{"compound": "Ti5Si3(0001) slab with one Ru atom substituted at the Ti site 3.8 Å below its Si/Ti-terminated surface", "method": "r2SCAN+rVV10 on rescaled rev-vdW-DF2 geometries", "remark": "the same calculation in rev-vdW-DF2 missed its lab check on pure metals; the slab may have a lower magnetic state", "reaction energy ΔE for host + Ru(s) → Ru-substituted host + Ti(s) [eV]": -0.15}